compound & case & method & remark & thermodynamic energy threshold E$_{thr}$ at 0 K [eV] \\
\hline
gas-phase dissociative ionization e⁻ + GaH3(PMe3) → GaH3 + PMe3⁺ + 2 e⁻ & - & r2SCAN-D4//ωB97X-D3(BJ) & not checked against measurements & 8.65 \\
the gas-phase dissociative electron attachment e⁻ + MoBr(CO) → Mo(CO)⁻ + Br & - & CCSD(T)//ωB97X-D3(BJ) & not checked against measurements; a ground state's spin is unsure & 3.20 \\
the gas-phase dissociative ionization e⁻ + HfCp(NH2)2 → Hf(NH2)2⁺ + Cp + 2 e⁻ & - & PBE0-D3(BJ)//ωB97X-D3(BJ) & not checked against measurements & 10.46 \\
gas-phase dipolar dissociation e⁻ + HfF$_3$(NH$_3$) → HfF$_3$⁻ + NH$_3$⁺ + e⁻ & - & PBE0-D3(BJ)//ωB97X-D3(BJ) & not checked against measurements & 9.78 \\
gas-phase ion-pair formation e⁻ + SiMe3(NCO) → SiMe2(NCO)⁺ + CH3⁻ + e⁻ & - & CCSD(T)//ωB97X-D3(BJ) & not checked against measurements & 10.49 \\
gas-phase ion-pair formation e⁻ + AlEt2Cl → AlEt2⁺ + Cl⁻ + e⁻ & - & PBE0-D3(BJ)//ωB97X-D3(BJ) & not checked against measurements & 7.70 \\
gas-phase dissociative ionization e⁻ + ZnH(iPr) → ZnH⁺ + iPr + 2 e⁻ & - & CCSD(T)//ωB97X-D3(BJ) & not checked against measurements & 10.67 \\
gas-phase ion-pair formation e⁻ + RuCpMe → RuCp⁺ + CH3⁻ + e⁻ & - & r2SCAN-D4//ωB97X-D3(BJ) & not checked against measurements & 8.77 \\
reaction ZnFBr(g) + e⁻ → ZnF(g) + Br⁻(g) & - & CCSD(T)//ωB97X-D3(BJ) & not checked against measurements & 0.66 \\
gas-phase dissociative electron attachment e⁻ + SbCl2(OEt) → SbCl2⁻ + OEt & - & r2SCAN-D4//ωB97X-D3(BJ) & not checked against measurements; a ground state's spin is unsure; a structure keeps a stray imaginary mode & 1.19 \\
reaction SbH$_2$Br(g) + e⁻ → SbH$_2$(g) + Br⁻(g) & - & PBE0-D3(BJ)//ωB97X-D3(BJ) & not checked against measurements & -0.55 \\
gas-phase electron-impact dissociative ionization TiCl$_2$Br$_2$ + e⁻ → Cl⁺ + TiClBr$_2$ + 2e⁻ & - & B2GP-PLYP-D3(BJ)//ωB97X-D3(BJ) & not checked against measurements & 16.98 \\
gas-phase dissociative ionization e⁻ + AlMe(vinyl) → Al(vinyl) + CH3⁺ + 2 e⁻ & - & PBE0-D3(BJ)//ωB97X-D3(BJ) & not checked against measurements & 11.95 \\
gas-phase ion-pair formation e⁻ + ZrH(NHMe)3 → ZrH(NHMe)2⁺ + NHMe⁻ + e⁻ & - & r2SCAN-D4//ωB97X-D3(BJ) & not checked against measurements & 9.50 \\
the gas-phase dissociative ionization e⁻ + MoO(acac)2 → Mo(acac)2 + O⁺ + 2 e⁻ & acac: acetylacetonato & r2SCAN-D4//ωB97X-D3(BJ) & not checked against measurements & 19.61 \\
the gas-phase dissociative electron attachment e⁻ + W(CF3)Cl5 → W(CF3)Cl4 + Cl⁻ & - & r2SCAN-D4//ωB97X-D3(BJ) & not checked against measurements & -1.09 \\